DFT results

At the HISS level, the (010) surface of Ba3Al4 in Immm (12.7 Å film) shows a work function of 2.61 eV.